DFT results

monoclinic ZrO₂, chlorine-on-oxygen substitution paired with a scandium-on-zirconium substitution, charge -1, spin 1/2, on the O site with 3 Zr at a mean 2.09 Å, about C1 symmetry, nucleus: Zr with 6 O at 2.11 to 2.28 Å and 1 Cl at 2.44 Å, with the most spin | r2SCAN on HSE06 geometries (remark: hardly checked against measurements for such a metal; the orbital term is left out, and may be large; the isotropic part lacks core polarization; in a test radical the isotropic part was over 25% off the all-electron value) | b(⁹¹Zr) (axial hf coupling, A∥ = a + 2b) -8.48 MHz